Calculated properties

According to r²SCAN+U, a disordered solid solution of (V0.75In0.25)2O3 (space group C2/c, #15) has an E_form of -2.33 eV per atom. At the r²SCAN with HSE06 band edges level, interstitial Ge in Sr2GeO4 (space group Pna21) (in the growth that favours it most) (remark: further charges may be stable) shows a formation energy in the +4 charge state with the Fermi level at the valence band maximum of -6.38 eV, a formation energy in the +3 charge state with the Fermi level at the valence band maximum of -4.17 eV, a formation energy in the +2 charge state with the Fermi level at the valence band maximum of -2.38 eV, a formation energy in the +1 charge state with the Fermi level at the valence band maximum of 1.25 eV and a formation energy in the 0 charge state with the Fermi level at the valence band maximum of 4.29 eV. At the HSE06 level, ordered DySI0.5Br0.5 (space group Pmm2, #25) (remark: 4f levels left out) shows a calculated band gap energy Eg of the free-standing monolayer of 3.71 eV. At the HSE06 level, O on S's site in KTaS5 (space group P21/c) (site 4e at 0.2 0.22 0.81) shows an ε(0/2-) − Ev of 1.80 eV and an Ec − ε(0/2-) of 0.63 eV.